HSE06-D3(BJ)//r2SCAN+rVV10 gives the reaction Mo(CO)6 → Mo(CO)5* + CO at a full inhibitor layer of acetic acid (bound by AcOH + OH* → C2H3O2* + H2O; 3.4 per nm²), less one molecule per cell, on a-SiO2 with an OH site density of 4.1 sites/nm² (1.45 nm² cell) (remark: not checked against measurements; one patch of a glass that a learned potential made; the slab has a lower form) a TS energy relative to separated reactants of 0.71 eV, a transition-state energy relative to the adsorbed state of 1.36 eV, a transition-state energy difference between the inhibited and uninhibited surfaces (inhibited − uninhibited, each at its best site) of 0.45 eV, a reaction energy before product desorption, relative to the separated reactants of 0.43 eV and a reaction energy including product desorption, relative to the separated reactants of 0.60 eV.
rev-vdW-DF2//r2SCAN+rVV10 predicts that the reaction O-H* + MoO2Cl2 → O-MoO2Cl* + HCl at a full inhibitor layer of hexamethyldisilazane (bound by SiMe3(NHSiMe3) + H* → SiC3H9* + SiC3H11N; 2.7 per nm²), less one molecule per cell, on a-Al2O3 with an OH site density of 7.2 sites/nm² (1.11 nm² cell) (remark: not checked against measurements; one patch of a glass that a learned potential made; the slab has a lower form) has a TS energy relative to separated reactants of 0.12 eV, a transition-state energy relative to the adsorbed state of 1.08 eV, a reaction energy before product desorption, relative to the separated reactants of -0.47 eV and a reaction energy including product desorption, relative to the separated reactants of -0.12 eV.
rev-vdW-DF2//r2SCAN+rVV10 predicts that the reaction HfCp(NMe2)3 → Hf(C5H5)(NMe2)2* + NMe2* (HfCp(NMe2)3 = (cyclopentadienyl)tris(dimethylamido)hafnium) at a full inhibitor layer of acetylacetone (enol) (bound by Hacac → C5H7O2* + ½ H2; 2.5 per nm²), less one molecule per cell, on bare ruthenium(0001) (1.57 nm² cell) (remark: not checked against measurements; from a constrained structure, not a true saddle) has a TS energy relative to separated reactants of 0.76 eV, a transition-state energy relative to the adsorbed state of 1.70 eV and a transition-state energy difference between the inhibited and uninhibited surfaces (inhibited − uninhibited, each at its best site) of 2.54 eV.
rev-vdW-DF2//r2SCAN+rVV10 predicts that the reaction [C4H9S]* + MoO2Cl2 → Cl* + [C4H9S]MoO2Cl at a full inhibitor layer of butanethiol (bound by BuSH + OH* → C4H9S* + H2O; 3.3 per nm²), less one molecule per cell, on a-HfO2 with an OH site density of 6.7 sites/nm² (1.19 nm² cell) (remark: not checked against measurements; from a constrained structure, not a true saddle; one patch of a glass that a learned potential made; the constraint may raise the top) has a TS energy relative to separated reactants of -0.60 eV and a transition-state energy relative to the adsorbed state of 0.39 eV.
rev-vdW-DF2//r2SCAN+rVV10 gives the reaction Ru(EtCp)2 → C14H17Ru* + H* (by C-H scission; Ru(EtCp)2 = bis(ethylcyclopentadienyl)ruthenium) at a full inhibitor layer of bis(dimethylamino)dimethylsilane (bound by SiMe2(NMe2)2 → SiC4H12N* + C2H6N*; 1.3 per nm²), less one molecule per cell, on bare tungsten(110) (1.48 nm² cell) (remark: not checked against measurements) a TS energy relative to separated reactants of -2.23 eV, a transition-state energy relative to the adsorbed state of 0.60 eV, a transition-state energy difference between the inhibited and uninhibited surfaces (inhibited − uninhibited, each at its best site) of 1.22 eV and a reaction energy before product desorption, relative to the separated reactants of -3.16 eV.